{"formula": "cubic magnesium germanide", "xc": "LDA", "median optical transition energy [eV]": 2.654}
{"formula": "Cr3Al4 intermetallic", "sg": "I4/mmm, No. 139", "case": "-1.6% isotropic strain within the (001) plane", "xc": "PBEsol", "cell volume per atom [Å3/atom]": 13.0}
{"formula": "tetragonal dichromium boride", "xc": "WC", "reflectivity at 589 nm [%]": 56.12, "refractive index n (λ = 589 nm)": 3.546, "absorption index k at 589 nm": 3.414, "refractive index n (λ = 193 nm)": 1.368, "absorption index k at 193 nm": 2.225}
{"formula": "TiBrI2", "sg": "Ama2, No. 40", "case": "+3% uniaxial deformation along [010], cell otherwise fixed", "xc": "rVV10", "remark": "doubtful: the k-mesh, or the interpolation on it, may be too coarse", "D(E) averaged from about 0.2 eV below to about 0.2 eV above EF [states/eV per atom]": 0.982, "electron spin polarization in an energy window around EF [%]": 53.37, "highest spin moment of any atom [Bohr magnetons]": 0.151}